{"formula": "BeCdHg4Zn2Te8", "sg": "Cm", "case": "at 4 GPa", "xc": "r2SCAN0", "theoretical smallest direct gap [eV]": 1.812}
{"formula": "InAl5As3P3", "sg": "P3m1", "case": "-2.25% uniaxial strain along [11-20]", "xc": "B3LYP", "theoretical smallest direct gap [eV]": 2.312}
{"formula": "Zn₅SeTe₄", "sg": "Cm", "case": "uniaxial strain ∥ [001]: +2%", "xc": "r²SCAN", "theoretical smallest direct gap [eV]": 1.524}
{"formula": "brookite titanium(IV) oxide", "case": "uniaxial strain ∥ [100]: +0.75%", "xc": "HSE06", "theoretical smallest direct gap [eV]": 3.780, "measured": "unstrained TiO2 (brookite, Pbca): band gap = 3.0 eV"}